Crystal & Symmetry & Case & Theory & Remark & Result \\
\hline
Pd9Cu2Bi & P4/mmm & - & HSE06 hybrid DFT & - & electronic density of states near the Fermi level (within about 0.4 eV) 0.514 states/eV per atom \\
Zr2Cr3Si & P6_3/mmc & - & r2SCAN+SOC & - & electronic density of states near the Fermi level (within about 0.4 eV) 0.872 states/eV per atom \\
NbZn2Ga & P4/mmm & - & r2SCAN meta-GGA & - & electronic density of states near the Fermi level (within about 0.4 eV) 0.211 states/eV per atom \\
Mg2Y3Au2AgIn & Cm & Pt_Au center, sublattice concentration 1/6 & HSE06 hybrid DFT & - & electronic density of states near the Fermi level (within about 0.4 eV) 0.551 states/eV per atom \\
Hf5Si3 & P6_3/mcm & Be_Si center, sublattice concentration 1/12 & HSE06 hybrid DFT & - & electronic density of states near the Fermi level (within about 0.4 eV) 0.355 states/eV per atom \\
Fe2Co3Si3 & Amm2 & - & HISS & - & electronic density of states near the Fermi level (within about 0.4 eV) 0.241 states/eV per atom; degree of spin polarisation around EF -14.94 %; maximum spin magnetic moment on a single atom 2.927 Bohr magnetons \\
Ba2Au4AlGe3 & P-4m2 & - & DFT (PBEsol) & - & electronic density of states near the Fermi level (within about 0.4 eV) 0.459 states/eV per atom \\
Ag2SnAsSe4 & P1 & neutral Ag vacancy (site 1 of 2), 32-atom cell & r2SCAN+D3(BJ)-ATM & doubtful: the cells may differ in a second way, such as a distortion that only some of them made, so their differences needn't come from the stated change & electronic density of states near the Fermi level (within about 0.4 eV) 0.274 states/eV per atom \\
NbW3S7Te & P3m1 & - & r2SCAN+D3(BJ)-ATM+SOC & - & electronic density of states near the Fermi level (within about 0.4 eV) 0.219 states/eV per atom \\
HfZr3N4 & C2/m & - & DFT (PBEsol) & - & electronic density of states near the Fermi level (within about 0.4 eV) 0.315 states/eV per atom \\
ScPdNiGa & F-43m & - & HSE06 hybrid DFT & - & electronic density of states near the Fermi level (within about 0.4 eV) 0.426 states/eV per atom \\
LaFe3Ge2 & P6_3/mmc & - & HSE12 & - & electronic density of states near the Fermi level (within about 0.4 eV) 0.355 states/eV per atom; degree of spin polarisation around EF -15.75 %; maximum spin magnetic moment on a single atom 3.110 Bohr magnetons \\
Mn2CuCoSe4 & P-42m & - & DFT (PBEsol) & doubtful & electronic density of states near the Fermi level (within about 0.4 eV) 0.579 states/eV per atom; degree of spin polarisation around EF 56.40 %; maximum spin magnetic moment on a single atom 3.538 Bohr magnetons; magnetocrystalline anisotropy energy E_MCA (positive favors an easy axis) 0.073 meV per atom; magnetocrystalline anisotropy energy per unit volume (positive values favor an easy axis) 0.557 MJ/m³; μ_orb of the most magnetic element 0.019 Bohr magnetons \\
Ba2SrAu3Zn6Ga3 & Fmm2 & - & HISS & - & electronic density of states near the Fermi level (within about 0.4 eV) 0.387 states/eV per atom \\
NaBaTa2O6 & C2/m & - & vdW-DF3-opt1 & - & electronic density of states near the Fermi level (within about 0.4 eV) 0.172 states/eV per atom \\
MgSc2Pd3 & P-3m1 & - & WC & - & electronic density of states near the Fermi level (within about 0.4 eV) 0.586 states/eV per atom \\
Sc4Ir3Ag & R-3m & - & DFT-LDA & - & electronic density of states near the Fermi level (within about 0.4 eV) 0.476 states/eV per atom \\
NaBa3Nb2O9 & P-3m1 & - & HSE06 hybrid DFT & - & electronic density of states near the Fermi level (within about 0.4 eV) 0.507 states/eV per atom \\
LaCuO3 & R-3c & Ag substituting for Cu, 1 in 8 & r2SCAN meta-GGA & - & electronic density of states near the Fermi level (within about 0.4 eV) 0.243 states/eV per atom \\
Y3Rh2AgIn3 & P-62m & - & HSEsol & - & electronic density of states near the Fermi level (within about 0.4 eV) 0.467 states/eV per atom \\
Si11C & P-4m2 & - & optB88-vdW & - & electronic density of states near the Fermi level (within about 0.4 eV) 0.054 states/eV per atom \\
Nb2WMo & P4/mmm & W_Mo (q = 0) center, simulation box of 32 atoms & HISS & - & electronic density of states near the Fermi level (within about 0.4 eV) 0.636 states/eV per atom \\
FePt3 & P4/mmm & Zn_Fe center, sublattice concentration 1/8 & DFT (PBEsol) & - & electronic density of states near the Fermi level (within about 0.4 eV) 0.879 states/eV per atom; degree of spin polarisation around EF -2.73 %; total spin magnetic moment of the cell 4.338 Bohr magnetons; maximum spin magnetic moment on a single atom 3.313 Bohr magnetons \\
Sr6In2NF & Fm-3m & Sn_In center, sublattice concentration 1/8 & rMS-RPBEl & doubtful & electronic density of states near the Fermi level (within about 0.4 eV) 0.582 states/eV per atom \\
TaRuCo & P6_3/mmc & V_Co (q = 0) center, simulation box of 36 atoms & HSE06 hybrid DFT & - & electronic density of states near the Fermi level (within about 0.4 eV) 0.373 states/eV per atom \\
L12 TiIr3 & - & Ta_Ti center, sublattice concentration 1/8 & MVS & - & electronic density of states near the Fermi level (within about 0.4 eV) 0.529 states/eV per atom \\
VWN2 & P3m1 & Vac_W (q = 0) center (site 1 of 3), simulation box of 48 atoms & r2SCAN+D3(BJ) & - & electronic density of states near the Fermi level (within about 0.4 eV) 0.369 states/eV per atom \\
La8Pt5AuPb2 & Fmm2 & - & r2SCAN+rVV10+SOC & - & electronic density of states near the Fermi level (within about 0.4 eV) 0.667 states/eV per atom \\
ZrTi3PdAu & I4/mmm & - & r2SCAN meta-GGA & - & electronic density of states near the Fermi level (within about 0.4 eV) 0.737 states/eV per atom; VRH shear modulus G 36.60 GPa; Hill Young's modulus EH 100.8 GPa; ΔH_mix relative to Zr4PdAu (P4/mmm) and Ti4PdAu (P4/mmm) 35.63 meV per atom; ν_VRH 0.377; vL (polycrystal) 4.679 km s⁻¹ \\
La4Ni8AgAuSb6 & I-42m & - & r2SCAN-L & - & electronic density of states near the Fermi level (within about 0.4 eV) 0.574 states/eV per atom \\
Cr5Ge3C & P63/mcm & Co substituting for Cr (8-fold site), 1 in 20 & r2SCAN meta-GGA & doubtful & electronic density of states near the Fermi level (within about 0.4 eV) 0.614 states/eV per atom; degree of spin polarisation around EF 40.37 %; total spin magnetic moment of the cell 38.74 Bohr magnetons; maximum spin magnetic moment on a single atom 2.894 Bohr magnetons \\
CsNaCd2Sb2 & P-3m1 & As_Sb center, sublattice concentration 1/8 & r2SCAN meta-GGA & - & electronic density of states near the Fermi level (within about 0.4 eV) 0.061 states/eV per atom \\